First-principles data

PBEsol gives BaMgAg2Al (I-4m2) an elastic constant C33 of 61.58 GPa, an elastic constant C44 of 23.11 GPa, a direction-averaged Drude plasma frequency of 4.757 eV, a bare in-plane plasma frequency ω_p,ab of 5.268 eV, a bare c-axis plasma frequency ω_p,c of 3.519 eV and a ρ_0λ averaged over transport directions of 14.71 10⁻¹⁶ Ω m². PBEsol predicts that AlCaGe2In (#156) has an elastic constant C33 of 80.42 GPa, an elastic constant C44 of 29.28 GPa, a direction-averaged Drude plasma frequency of 2.310 eV, a bare c-axis plasma frequency ω_p,c of 1.833 eV, a ρ_0λ averaged over transport directions of 58.56 10⁻¹⁶ Ω m² and a ρ_0λ within the basal plane of 50.46 10⁻¹⁶ Ω m². PBEsol predicts that AgPSr2 (#166) has an elastic constant C33 of 33.05 GPa, an elastic constant C44 of 19.96 GPa, a VRH Poisson's ratio of 0.265, a speed of sound (longitudinal, polycrystalline) of 3.505 km s⁻¹, a v_t (polycrystal) of 1.983 km s⁻¹ and a Θ_D (elastic) of 207.7 K. rVV10 predicts that Hf2Se8SnZr (#156) has an elastic constant C33 of 41.04 GPa, an elastic constant C44 of 9.63 GPa and a VRH Poisson's ratio of 0.251. PBEsol predicts that Rb2KPdF6 (I4/m) has an elastic constant C33 of 77.89 GPa, an elastic constant C44 of 6.50 GPa, a VRH Poisson's ratio of 0.353, a speed of sound (longitudinal, polycrystalline) of 3.592 km s⁻¹, a v_t (polycrystal) of 1.712 km s⁻¹ and a Θ_D (elastic) of 219.6 K. PBEsol gives LaRu2Sn2Sr (#99) an elastic constant C33 of 76.67 GPa, an elastic constant C44 of 15.16 GPa, a direction-averaged Drude plasma frequency of 2.246 eV, a bare in-plane plasma frequency ω_p,ab of 2.262 eV, a bare c-axis plasma frequency ω_p,c of 2.213 eV and a ρ_0λ averaged over transport directions of 23.07 10⁻¹⁶ Ω m². PBEsol gives CNbV (#129) an elastic constant C33 of 438.4 GPa, an elastic constant C44 of 134.9 GPa, a direction-averaged Drude plasma frequency of 5.076 eV, a bare in-plane plasma frequency ω_p,ab of 5.484 eV, a bare c-axis plasma frequency ω_p,c of 4.139 eV and a ρ_0λ averaged over transport directions of 10.87 10⁻¹⁶ Ω m². B3LYP predicts that Br4H2KTl (#97) has an elastic constant C33 of 15.05 GPa, an elastic constant C44 of 2.71 GPa, a VRH Poisson's ratio of 0.319, a speed of sound (longitudinal, polycrystalline) of 2.122 km s⁻¹, a v_t (polycrystal) of 1.094 km s⁻¹ and a Θ_D (elastic) of 116.0 K. HSE06 predicts that Ge2LaPdSi (#107) has an elastic constant C33 of 152.3 GPa, an elastic constant C44 of 58.90 GPa, a VRH Poisson's ratio of 0.327, a speed of sound (longitudinal, polycrystalline) of 4.707 km s⁻¹, a v_t (polycrystal) of 2.389 km s⁻¹ and a Θ_D (elastic) of 296.6 K. HSE06 gives As2BaZr (#194) an elastic constant C33 of 133.7 GPa, an elastic constant C44 of 53.66 GPa, a VRH Poisson's ratio of 0.248, a speed of sound (longitudinal, polycrystalline) of 4.545 km s⁻¹, a v_t (polycrystal) of 2.632 km s⁻¹ and a Θ_D (elastic) of 291.6 K. rev-vdW-DF2 gives S2SeTeZr2 (#156) an elastic constant C33 of 40.63 GPa, an elastic constant C44 of 11.33 GPa and a VRH Poisson's ratio of 0.239. PBEsol predicts that BaCsSb (#129) has an elastic constant C33 of 25.98 GPa, an elastic constant C44 of 4.51 GPa, a VRH Poisson's ratio of 0.324, a speed of sound (longitudinal, polycrystalline) of 2.414 km s⁻¹, a v_t (polycrystal) of 1.232 km s⁻¹ and a Θ_D (elastic) of 110.3 K. PBEsol gives Ag2PdY3 (#164) an elastic constant C33 of 131.9 GPa, an elastic constant C44 of 28.73 GPa, a direction-averaged Drude plasma frequency of 4.768 eV, a bare c-axis plasma frequency ω_p,c of 4.544 eV, a ρ_0λ averaged over transport directions of 12.62 10⁻¹⁶ Ω m² and a ρ_0λ within the basal plane of 12.13 10⁻¹⁶ Ω m². PBEsol gives C3MoSi2 (#186) an elastic constant C33 of 497.9 GPa, an elastic constant C44 of 100.7 GPa, a VRH Poisson's ratio of 0.256, a speed of sound (longitudinal, polycrystalline) of 9.224 km s⁻¹, a v_t (polycrystal) of 5.281 km s⁻¹ and a Θ_D (elastic) of 783.5 K. HSE06 gives In3IrLa (#107) an elastic constant C33 of 109.0 GPa, an elastic constant C44 of 27.09 GPa, a VRH Poisson's ratio of 0.349, a speed of sound (longitudinal, polycrystalline) of 3.513 km s⁻¹, a v_t (polycrystal) of 1.692 km s⁻¹ and a Θ_D (elastic) of 195.1 K. rVV10 predicts that S3TeZr2 (#156) has an elastic constant C33 of 38.64 GPa, an elastic constant C44 of 6.03 GPa and a VRH Poisson's ratio of 0.287.